Task: estimate the GGA-PBEsol result for the Zr-Fe-Zn compound Zr2FeZn3 (No. 166).
Answer: theoretical density 7.794 g/cm^3, mean nearest-neighbour (NN) spacing 2.672 Å, a-axis lattice constant 5.069 Å, unit-cell parameter c 12.48 Å and average of the 6 shortest interatomic distances from the Fe site 2.543 Å

Task: estimate the optB86b-vdW result for the In-Zn compound InZn2 (No. 139) (remark: doubtful).
Answer: average Fermi velocity 14.66 10⁵ m/s

Q: What does LDA (VWN) give for the K-Sr-Mg-Bi compound K2SrMgBi2 (No. 115)?
A: The calculated lowest direct bandgap is 0.434 eV.

Task: estimate the rVV10 result for N (C2/c) (at 4 GPa).
Answer: V/N 14.3 Å3/atom

Q: What does PET-OMat-S (machine-learned potential) give for the Sc-Pt-Zn compound Sc2Pt3Zn (No. 164)?
A: The min. optical phonon freq. at Γ (imag. as negative) is 40.15 cm⁻¹.

Q: What does rev-vdW-DF2 give for zinc-blende gallium(III) antimonide (No. 216) (+3.6% shear strain between [001] and [110])?
A: The E_strained − E_unstrained is 4.163 meV per atom and the shear component of the stress tensor is 1.207 GPa.

Task: estimate the r2SCAN meta-GGA result for the Ta-Hf-W compound TaHf2W3 (No. 123) (on the lattice of TaNb2W3).
Answer: D(E) averaged from about 0.2 eV below to about 0.2 eV above EF 1.166 states/eV per atom

Q: What does MACE-MPA-0 (machine-learned potential) give for Sr2As2O2Te2Se (No. 12)?
A: The V/N is 24.9 Å3/atom.

Task: estimate the BEEF-vdW result for InGaSTe (No. 164) (-1% biaxial strain in the (0001) plane) (remark: without LO-TO splitting).
Answer: top zone-centre optical mode 263 cm⁻¹

Q: What does HSE06 hybrid DFT give for BaIrSiO6 (No. 149) (+1% uniaxial strain along [11-20])?
A: The magnetization M is 0.33 μB per atom.

Task: estimate the B1WC result for CuHg2AlS4 (copper mercury aluminum sulfide) (No. 82).
Answer: calculated lowest direct bandgap 1.242 eV

Task: estimate the HSEsol result for the Mg-Nb-Co compound MgNbCo2 (No. 123) (on the lattice of MgNbPt2) (remark: without LO-TO splitting).
Answer: top zone-centre optical mode 238 cm⁻¹